Simulation summary

Formula; Space group; Case; Functional; Calculated widest gap near the Fermi level [eV]; Calculated gap between filled and empty levels [eV]; expt.
alpha-V2O5; Pmmn; -; AM05; 1.817; 1.817; band gap 2.3 eV
hexagonal GaInO3; -; arsenic on the gallium site, 1/6 substitution; hybrid DFT (HSE06); 2.228; 2.228; undoped GaInO3 (β-Ga2O3 type, C2/m): band gap 3.3 eV (approximate)